{"formula": "ZrHf2Sr2O8", "sg": "C2/m", "xc": "MACE-MPA-0 (machine-learned potential)", "bulk modulus K [GPa]": 103}
{"formula": "SnAlFe", "sg": "I4mm", "case": "on the lattice of FeAlGe", "xc": "DFT (PBEsol)", "bulk modulus K [GPa]": 249}
{"formula": "PbPtN", "sg": "P42/mmc", "xc": "r2SCAN meta-GGA", "bulk modulus K [GPa]": 101}
{"formula": "Sn2AgSb", "sg": "P4/mmm", "xc": "MACE-MPA-0 (machine-learned potential)", "bulk modulus K [GPa]": 46}
{"formula": "Al6BAs7", "sg": "R3m", "xc": "PET-OMat-S (machine-learned potential)", "bulk modulus K [GPa]": 71}
{"formula": "Pt12Fe3Mn", "sg": "Im-3m", "xc": "MACE-MPA-0 (machine-learned potential)", "remark": "not the ground state", "bulk modulus K [GPa]": 244}
{"formula": "NiAu4", "sg": "I4/mmm", "xc": "PET-OMat-S (machine-learned potential)", "bulk modulus K [GPa]": 144}
{"formula": "Ba4AsTe2I", "sg": "I4/mmm", "case": "on the lattice of Ba4SbTe2I", "xc": "DFT (PBEsol)", "bulk modulus K [GPa]": 25}
{"formula": "Ir6AgPt", "sg": "P4/mmm", "xc": "HSE12s", "bulk modulus K [GPa]": 329}
{"formula": "Nb5TiSi3", "sg": "R3", "xc": "PET-OMat-S (machine-learned potential)", "bulk modulus K [GPa]": 143}
{"formula": "In3AlCd2S8", "sg": "R-3m", "xc": "DFT (PBEsol)", "bulk modulus K [GPa]": 75}
{"formula": "Co3MnLa2P4", "sg": "P-4m2", "xc": "r2SCAN meta-GGA", "bulk modulus K [GPa]": 143}
{"formula": "UK2F6", "sg": "P-62m", "xc": "DFT (PBEsol)", "bulk modulus K [GPa]": 49}
{"formula": "Mo2Ta4C3", "sg": "P3m1", "case": "on the lattice of Ta4Cr2C3", "xc": "HSE06 hybrid DFT", "bulk modulus K [GPa]": 380}
{"formula": "Ag3ZrS4", "sg": "P-43m", "xc": "DFT (PBEsol)", "bulk modulus K [GPa]": 27}
{"formula": "TaTlO4", "sg": "P2/c", "xc": "DFT (PBEsol)", "bulk modulus K [GPa]": 148}
{"formula": "Pd7W", "sg": "I4/mmm", "xc": "EAM (force field)", "bulk modulus K [GPa]": 174}
{"formula": "In3Co2Mn", "sg": "P4/mmm", "xc": "DFT (PBEsol)", "bulk modulus K [GPa]": 121}
{"formula": "Al4Ni3Pt", "sg": "Im-3m", "xc": "MACE-MPA-0 (machine-learned potential)", "bulk modulus K [GPa]": 175}
{"formula": "BiZnSrSb", "sg": "I4/mmm", "xc": "PET-OMat-S (machine-learned potential)", "bulk modulus K [GPa]": 38}
{"formula": "VIr4Pd3", "sg": "I4/mmm", "xc": "PET-OMat-S (machine-learned potential)", "bulk modulus K [GPa]": 250}
{"formula": "BaMnAs", "sg": "P4/nmm", "case": "at 4.5 GPa", "xc": "HSE06 hybrid DFT", "remark": "doubtful: it relaxed to a cell whose proportions differ from the given one's by over 8%", "bulk modulus K [GPa]": 45}
{"formula": "Al5GaInAs7", "sg": "R3m", "case": "on the lattice of InGaAl5P7", "xc": "HSE06 hybrid DFT", "bulk modulus K [GPa]": 112}
{"formula": "CdSc2CSn", "sg": "P4/mmm", "xc": "DFT (PBEsol)", "bulk modulus K [GPa]": 100}
{"formula": "BiSeBr", "sg": "P63mc", "xc": "rev-vdW-DF2", "bulk modulus K [GPa]": 22}
{"formula": "BaGd2Te3", "sg": "C2/m", "xc": "PET-OMat-S (machine-learned potential)", "bulk modulus K [GPa]": 43}
{"formula": "In2Co3", "sg": "P-3m1", "xc": "PET-OMat-S (machine-learned potential)", "bulk modulus K [GPa]": 102}
{"formula": "TiMgNa2S4", "sg": "I-42m", "xc": "PET-MAD-S 1.6+D3(BJ) (machine-learned potential)", "bulk modulus K [GPa]": 36}
{"formula": "AlZnNi4Zr2", "sg": "P-3m1", "xc": "HSE06 hybrid DFT", "bulk modulus K [GPa]": 156}
{"formula": "Pt5HfY4", "sg": "P4/mmm", "xc": "MACE-MPA-0 (machine-learned potential)", "bulk modulus K [GPa]": 116}
{"formula": "ThNF", "sg": "R-3m", "xc": "HSE06 hybrid DFT", "bulk modulus K [GPa]": 143}
{"formula": "NiPt5Sb", "sg": "P4/mmm", "xc": "PET-OMat-S (machine-learned potential)", "bulk modulus K [GPa]": 185}